Calculated properties

| crystal | space group | case | method | remark | result |
|---|---|---|---|---|---|
| trigonal RhGe4 | P3_121 | (10-10) surface, 8.9 Å film | r2SCAN+rVV10 | - | density of states within about 0.2 eV of the Fermi level 0.307 states/eV per atom |
| TiAg4 | I4/m | - | rev-vdW-DF2 | doubtful: the average over energy may be far from the value at the Fermi level itself, and can even change the other way | density of states within about 0.2 eV of the Fermi level 0.733 states/eV per atom |
| tetragonal Mg4La5Al | P4/mmm | (110) surface, 10.9 Å film | HSE06 | - | density of states within about 0.2 eV of the Fermi level 0.723 states/eV per atom |
| cubic Ni6In2C | Fm-3m | (111) surface, 13.0 Å film | HSE06 | - | density of states within about 0.2 eV of the Fermi level 0.415 states/eV per atom |
| tetragonal Hf5MnFe4 | P4/mmm | - | r2SCAN | - | density of states within about 0.2 eV of the Fermi level 0.318 states/eV per atom; spin polarisation near the Fermi level -49.65 % |
| tetragonal MoCo3Al2 | P4/mmm | (101) surface, 7.9 Å film | HSE06 | - | density of states within about 0.2 eV of the Fermi level 0.270 states/eV per atom |
| tetragonal FeCo5 | P4/mmm | (110) surface, 5.2 Å film | vdW-DF-C09 | - | density of states within about 0.2 eV of the Fermi level 1.403 states/eV per atom; spin polarisation near the Fermi level -73.09 %; largest spin moment on one atom 2.893 μB |
| Pt2PdIn4 | - | (10-11) slab, about 7 Å thick (on the ordered crystal's own axes) | WC | doubtful | density of states within about 0.2 eV of the Fermi level 0.436 states/eV per atom |
| YRhAu2 | I-4m2 | (100) surface, 10.4 Å film | PBEsol | - | density of states within about 0.2 eV of the Fermi level 0.500 states/eV per atom |
| trigonal SrPt2CuSi2 | P-3m1 | (10-10) surface, 3.6 Å film | r2SCAN+SOC | - | density of states within about 0.2 eV of the Fermi level 0.612 states/eV per atom |
| hexagonal TaIrRh | P6_3/mmc | (10-10) surface, 11.4 Å film | r2SCAN | - | density of states within about 0.2 eV of the Fermi level 0.648 states/eV per atom |
| orthorhombic Pd4Au | Immm | - | r2SCAN | - | density of states within about 0.2 eV of the Fermi level 1.721 states/eV per atom |
| cubic CaYAuSn | F-43m | (110) surface, 10.3 Å film | LDA | doubtful | density of states within about 0.2 eV of the Fermi level 0.303 states/eV per atom |
| tetragonal Hf4CN | I4_1md | (110) surface, 10.7 Å film | PBEsol | - | density of states within about 0.2 eV of the Fermi level 0.716 states/eV per atom |
| monoclinic IrSi | P2_1/c | (010) surface, 11.4 Å film | HISS | - | density of states within about 0.2 eV of the Fermi level 0.186 states/eV per atom |
| tetragonal ZrMn2P2 | I4/mmm | (100) surface, 7.6 Å film | r2SCAN-L | doubtful | density of states within about 0.2 eV of the Fermi level 1.041 states/eV per atom |
| tetragonal Ba8Ca | I4/mmm | (100) surface, 6.4 Å film | PBEsol | - | density of states within about 0.2 eV of the Fermi level 2.359 states/eV per atom |
| HfTiTaPd | P4mm | - | LDA | - | density of states within about 0.2 eV of the Fermi level 0.882 states/eV per atom; mean Fermi velocity 3.842 10⁵ m/s |
| tetragonal Hf2TaIr | P4/mmm | (110) surface, 4.6 Å film | PBEsol | - | density of states within about 0.2 eV of the Fermi level 0.870 states/eV per atom |
| hexagonal YCuP | P-6m2 | (11-20) surface, 9.7 Å film | r2SCAN+SOC | - | density of states within about 0.2 eV of the Fermi level 0.563 states/eV per atom |
| tetragonal Mg3HfAu4 | P4/mmm | (110) surface, 6.9 Å film | r2SCAN+SOC | - | density of states within about 0.2 eV of the Fermi level 0.482 states/eV per atom |
| MoFePtNi | - | (100) slab, about 7 Å thick | PBEsol | - | density of states within about 0.2 eV of the Fermi level 1.033 states/eV per atom; spin polarisation near the Fermi level -16.00 %; largest spin moment on one atom 2.666 μB |
| monoclinic V5Pd | C2/m | - | rVV10 | - | density of states within about 0.2 eV of the Fermi level 0.959 states/eV per atom |
| PtCoGe | - | (010) slab, about 9 Å thick (on the ordered crystal's own axes), with Ir for the outermost Co | PBEsol | - | density of states within about 0.2 eV of the Fermi level 0.748 states/eV per atom |
| tetragonal Zr2PtGa2 | P4/mbm | (100) surface, 9.7 Å film | HSE06 | - | density of states within about 0.2 eV of the Fermi level 0.451 states/eV per atom |
| CaPd2Au4 | I4/mmm | (101) surface, 12.7 Å film | LDA | doubtful | density of states within about 0.2 eV of the Fermi level 0.336 states/eV per atom |
| V2AlC | R3m | (11-20) surface, 4.3 Å film | r2SCAN | - | density of states within about 0.2 eV of the Fermi level 0.403 states/eV per atom |
| monoclinic Hf2Ti2Se7Te | Pm | two-dimensional crystal, 2 layers | r2SCAN | - | density of states within about 0.2 eV of the Fermi level 0.188 states/eV per atom |
| tetragonal Y2NBi | P4/nmm | (100) surface, 6.8 Å film | r2SCAN+rVV10 | - | density of states within about 0.2 eV of the Fermi level 0.160 states/eV per atom |
| rhombohedral Sc4IrNi2 | R-3m | - | HSE06 | - | density of states within about 0.2 eV of the Fermi level 0.360 states/eV per atom |
| TaWMo2 | P4/mmm | (110) surface, 9.0 Å film | PBEsol | - | density of states within about 0.2 eV of the Fermi level 0.769 states/eV per atom |
| tetragonal LaPd4Sn6 | I-42m | (001) surface, 15.0 Å film | HISS | - | density of states within about 0.2 eV of the Fermi level 0.338 states/eV per atom |